DFT results

According to hybrid DFT (HSE06), TaRuCu3Pt [Cm] (Cm order with 42% unlike pairs) (remark: doubtful: it includes the strain energy of another functional's geometry) has an energy of formation of -0.05 eV/atom.

At the DFT (PBEsol) level, ScIrFeB2 [I-4m2] shows an energy of formation of -0.63 eV/atom.

According to DFT (PBEsol), Sr3CuTiO6 [No. 15] has a volume of 13.5 Å³/atom.

According to PET-MAD-S 1.6 (machine-learned potential), Ti3Mo4 [I4/mmm] has a shear modulus (Hill average) of 40.95 GPa, a Young's modulus (Hill average) of 113.0 GPa, an elastic constant C11 of 240.3 GPa, an elastic constant C12 of 114.8 GPa, an elastic constant C13 of 118.5 GPa and an elastic constant C33 of 221.6 GPa.